DFT results

formula; case; method; remark; result
InGaZnO₄ (amorphous, low density, 5.24 g/cm³); "O atom (bonded to 2 In and 2 Ga; to 2 In and 1 Ga without the defect; 2.57 Å from the defect) at an O vacancy holding two H (charge 0; as two H on metals; the missing O was bonded to 1 In, 1 Ga and 1 Zn; nearest metals Ga at 1.7 Å, Zn at 2.0 Å, In at 2.6 Å, Zn at 3.0 Å and In at 3.6 Å)"; r2SCAN meta-GGA; "such values missed their lab check; a learned potential made the glass; includes a lasting rearrangement of the glass"; "C_Q (e²qQ/h) of ¹⁷O 3.92 MHz; electric field gradient asymmetry parameter 0.58"
amorphous In-Ga-Zn oxide (In:Ga:Zn = 1:3:2); "O atom (bonded to 1 Ga and 3 Zn; 2.84 Å from the defect) at an O vacancy holding one H (charge +1; as H on metal; the missing O was bonded to 2 Ga and 2 Zn; nearest metals Zn at 1.7 Å, Ga at 1.9 Å, Ga at 2.3 Å, Zn at 2.4 Å and Ga at 3.4 Å)"; LAK on r2SCAN geometries; "such values missed their lab check; a learned potential made the glass"; C_Q (e²qQ/h) of ¹⁷O 3.09 MHz
amorphous In-Zn oxide (In:Zn = 1:3); "O atom (bonded to 4 Zn; 3.90 Å from the defect) at an O vacancy holding one H (charge +1; as H on metal; the missing O was bonded to 1 In and 3 Zn; nearest metals In at 1.8 Å, Zn at 2.1 Å, Zn at 2.2 Å, Zn at 2.2 Å and In at 3.3 Å)"; HSE06 on r2SCAN geometries; "such values missed their lab check; a learned potential made the glass"; C_Q (e²qQ/h) of ¹⁷O 3.57 MHz
amorphous In-Ga mixed oxide with a molar In-to-Ga ratio of 2:1; "O atom (bonded to 3 In and 1 Ga; 3.64 Å from the defect) at interstitial H (charge -1; as a hydroxyl; nearest metals In at 2.5 Å, In at 2.7 Å, In at 2.7 Å, In at 2.7 Å and In at 2.8 Å)"; LAK on r2SCAN geometries; "such values missed their lab check; a learned potential made the glass; metals trap two of the electrons, and in HSE06 such forms are almost never as stable as charge +1; includes a lasting rearrangement of the glass; the sign means little, as η is near 1"; C_Q (e²qQ/h) of ¹⁷O -2.81 MHz
amorphous In-Zn oxide (In:Zn = 1:2); "O atom (bonded to 4 Zn; 3.45 Å from the defect) at an O vacancy (charge +2; the missing O was bonded to 1 In and 3 Zn; nearest metals Zn at 1.6 Å, Zn at 2.2 Å, Zn at 2.2 Å, In at 3.2 Å and In at 3.3 Å)"; r2SCAN meta-GGA; "such values missed their lab check; a learned potential made the glass; includes a lasting rearrangement of the glass"; "C_Q (e²qQ/h) of ¹⁷O -1.71 MHz; electric field gradient asymmetry parameter 0.67"
amorphous In-Ga mixed oxide with a molar In-to-Ga ratio of 3:1; "O atom (bonded to 2 In and 2 Ga; 3.67 Å from the defect) at interstitial H (charge -1; as H on metal; nearest metals In at 1.8 Å, In at 2.1 Å, In at 2.3 Å, In at 2.8 Å and In at 3.5 Å)"; HSE06 on r2SCAN geometries; "such values missed their lab check; a learned potential made the glass; usually not the lowest form at this charge"; C_Q (e²qQ/h) of ¹⁷O 2.99 MHz
amorphous Ga-Zn mixed oxide with a molar Ga-to-Zn ratio of 2:1; "O atom (bonded to 3 Ga; 3.00 Å from the defect) at an O vacancy (charge 0; the missing O was bonded to 2 Ga and 1 Zn; nearest metals Ga at 1.2 Å, Ga at 1.5 Å, Zn at 2.7 Å, Ga at 3.5 Å and Zn at 3.6 Å)"; r2SCAN meta-GGA; "such values missed their lab check; a learned potential made the glass; includes a lasting rearrangement of the glass"; "C_Q (e²qQ/h) of ¹⁷O 5.59 MHz; electric field gradient asymmetry parameter 0.29"
amorphous oxide with a metal composition of In:Ga:Zn = 5:1:3; "O atom (bonded to 2 In and 1 Ga; 2.88 Å from the defect) at an O vacancy (charge 0; the missing O was bonded to 2 In, 1 Ga and 1 Zn; nearest metals In at 1.7 Å, In at 1.9 Å, Zn at 2.6 Å, Ga at 3.2 Å and Ga at 3.3 Å)"; LAK on r2SCAN geometries; "such values missed their lab check; a learned potential made the glass"; C_Q (e²qQ/h) of ¹⁷O 4.82 MHz